[PBEsol] Ti(0001) surface in #191, thickness t = 13.0 Å: calculated band gap = 0.0 eV; vs lab value: bulk Ti (P63/mmc): band gap 0 eV (a metal, no gap)
[PBEsol] GeHfN2O in Cm: calculated band gap = 2.3 eV
[HSE06@PBE] In2GaAlP4(11-20) surface in #156, thickness t = 10.1 Å: calculated band gap = 2.2 eV; vs lab value: bulk Al0.25Ga0.25In0.5P (alloy, F-43m): band gap 2.25 eV (disordered alloy, at direct-indirect crossover composition)
[HSE06@PBE] GeSi2N4 in P21/m: calculated band gap = 5.2 eV
[PBE] L10 MnGa(110) surface, thickness t = 7.6 Å: calculated band gap = 0.0 eV
[revPBE] ordered Ba0.5Sr0.5 in #221: calculated band gap = 0.0 eV
[PBE] LuOCl in #129: calculated band gap = 4.4 eV
[optB88-vdW] Lu2In3N5 in Immm, (010) surface, 9.5 Å film: calculated band gap = 0.2 eV